{"formula": "α-AlF3(01-12) decorated with a single added AlF3 unit", "case": "ligand transfer F* + HCOOH → HCOO* + HF, which hands HCOO to the added Al atom (originally bonded to 5 F), 1.92 nm² surface cell", "xc": "transition-state theory on r²SCAN+rVV10", "remark": "this method missed its lab check on barriers; a higher saddle may lie on the way; a lower path may exist; the barrier may be largely the molecule's release from another site; the products lie above the transition state", "log10(k/s⁻¹) from the adsorbed state at 150 °C": -12.4, "log10(k/s⁻¹) from the adsorbed state at 250 °C": -7.4, "log10(k/s⁻¹) from the adsorbed state at 350 °C": -4.0}
{"formula": "orthorhombic ScSi", "sg": "Cmcm", "case": "vacancy-mediated Si self-diffusion jump, 2.43 Å hop along (0, -0.16, -0.5) in fractional coordinates", "xc": "DFT-PBEsol", "remark": "not checked against measurements; not relaxed in its magnetic state", "saddle-point energy relative to the initial state [eV]": 0.57}
{"formula": "O vacancy with added N near the interface of SiO2 on Si3N4", "case": "d_int = 0.2 Å (in a-Si3N4, from interface #1)", "xc": "DFT-HSE06", "remark": "one site in one model; one charge is only metastable; the glass itself may hold the carrier; this method missed its lab check", "E(+1/0) − EV, with EV of amorphous Si3N4 [eV]": -0.37}
{"formula": "isolated neutral Xe–Au diatomic system", "case": "pair energy minus the sum of the isolated-atom energies, lowest state found", "xc": "scalar-relativistic LDA", "remark": "not checked against measurements", "interaction energy at a separation of 2.6 Å [eV]": -0.400, "interaction energy at a separation of 2.8 Å [eV]": -0.448}
{"formula": "C dangling bond (backed by three Si, a C adatom over a second-layer C) near the interface of SiO2 on the polar faces of 4H-SiC (model 2)", "case": "0.4 Å into the amorphous SiO2 from interface 1, the Si face (0001) of 4H-SiC against SiO2", "xc": "DFT-HSE06", "remark": "one site in one model; one charge is only metastable; this method missed its lab check", "(0/-1) charge transition level above the VBM of 4H-SiC [eV]": 3.37}
{"formula": "gas-phase silylation reaction TaI5 + SiH2Cl2 → Ta(SiHCl2)I4 + HI", "xc": "PW6B95-D3(BJ)//ωB97X-D3(BJ)", "remark": "not checked against measurements", "enthalpy of reaction at 298 K [kJ mol⁻¹]": 84.3}
{"formula": "clean (100)-oriented TiN surface", "case": "tricarbonyl(trimethylenemethane)ruthenium adsorbed on a full inhibitor layer of benzenethiol (bound by PhSH → C6H5S* + ½ H2; 2.8 per nm²), cell footprint 1.78 nm², gas pressure set to 10 Pa", "xc": "transition-state theory on r²SCAN+rVV10", "remark": "not checked against measurements; its electronic state is in doubt; with estimated vibrations", "log10(equilibrium coverage) of the molecularly adsorbed species at 250 °C, as a fraction of sites and with reactions neglected": -9.4}
{"formula": "single CuInP2S6-type layer of CuInP2S6", "case": "at -4% biaxial strain, in a form with the mobile ion in the middle plane, moved towards the other metal, on the polar form's lattice", "xc": "DFT (LDA)", "remark": "not checked against measurements", "ΔE relative to the polar state [meV per 10-atom cell]": 82.36}
{"formula": "amorphous In-Ga-Zn oxide (In:Ga:Zn = 1:3:2)", "case": "O atom (neighbours Ga at 1.81 Å (which has 3 O), Ga at 1.90 Å (4 O), Zn at 2.09 Å (4 O); 2.7 Å from the defect) at an O vacancy (charge +2; the missing O was bonded to 2 Ga and 1 Zn; nearest metals Ga at 2.3 Å, Zn at 2.7 Å, Ga at 3.2 Å, Ga at 3.4 Å and Zn at 3.5 Å), 1 eV broadening, energy scale calibrated to ZnO's measured peak", "xc": "r²SCAN with a full core hole", "remark": "such values missed their lab check; a learned potential made the glass", "O K-edge absorption threshold (taken at a cross-section of 0.25 Mb) [eV]": 531.46, "O K-edge XAS centroid (528–548 eV) [eV]": 538.24, "energy position of peak 1 of 3 in the O K-edge X-ray absorption near-edge structure [eV]": 535.3, "energy position of oxygen K-edge XANES peak 2 of 3 [eV]": 537.2, "energy of the 3rd of 3 absorption maxima at the oxygen K edge [eV]": 545.1}
{"formula": "(allyl)(cyclopentadienyl)palladium adsorbed on α-cristobalite SiO2(101) with 4.9 single silanols per nm²", "case": "0.61 intact molecules per nm²", "xc": "r²SCAN+rVV10", "total Bader charge summed over the adsorbate atoms, net of nuclear charge [e]": 0.08, "vacuum-level change caused by the adsorbate [eV]": -0.47}
{"formula": "layered hexagonal (held flat) GaN with Lu on 16.7% of the cation sites", "case": "clamped to the wurtzite phase's (0001) plane at +3% biaxial strain, one quasi-random Ga40Lu8N48 cell", "xc": "r²SCAN+rVV10", "average Bader charge of Ga [e]": 1.68, "average Bader charge of Lu [e]": 1.96, "average Bader charge of N [e]": -1.72}
{"formula": "interstitial Cu impurity in hydrogenated silicon nitride dielectric (amorphous SiN:H, [H] = 20 at.%)", "case": "charge state +1, averaged over cells", "xc": "DFT-r2SCAN", "remark": "the glass is a bond-switching model", "Bader charge of Cu at the transition state of migration [e]": 0.61, "saddle-point net spin moment for migration [μB]": 0, "distance from Cu to its nearest atom at the transition state of migration [angstrom]": 1.90, "strain energy of the glass at the transition state of migration [eV]": 0.77}
{"formula": "clean a-InGaZnO4 slab", "case": "O atom (bonded to Ru) of intact adsorbed RuO4, adsorbate coverage of 0.86 per nm²", "xc": "r²SCAN+rVV10", "remark": "one small patch, and a learned potential made the glass", "O–Ru bond length [angstrom]": 1.67, "height relative to the topmost heavy atom of the surface before adsorption [angstrom]": 2.1}
{"formula": "HfOF2 (amorphous)", "case": "reaction Hf(CH3)2* + F* + CH4(g) → Hf(CH3)3* + HF(g) at a top Hf atom (originally bonded to 6 F), 1.39 nm² surface cell", "xc": "rev-vdW-DF2//r²SCAN+rVV10", "remark": "not checked against measurements; one site of one small amorphous model", "reaction energy of the ligand uptake step [eV]": 2.43}
{"formula": "Ca-Ti co-doped h-BN-like GaN (8.33% Ca, 8.33% Ti of cation sites), constrained to be planar", "case": "fully relaxed, single Ga40Ca4Ti4N48 SQS", "xc": "r²SCAN+rVV10", "remark": "the same calculation in HSE06 missed its lab check", "calculated band gap (counting any defect levels) [eV]": 1.80}
{"formula": "β-Si3N4(0001) with 6.0 OH and 6.0 NH per nm²", "case": "etch step (*N)2(*NH)Si(OH) + HF(g) → (*N)(*NH)SiF(OH) + *NH (HF breaking the Si-N back bond (to *N)), 1.50 nm² cell", "xc": "rev-vdW-DF2//r²SCAN+rVV10", "remark": "not checked against measurements; the surface is metastable, as it has a lower form", "adsorption energy of the pre-reaction complex (negative if exothermic) [eV]": -0.48, "reaction energy from separated reactants to product [eV]": 0.07, "energy change on forming the product from the separated reactants at the most favourable site identified [eV]": -0.19}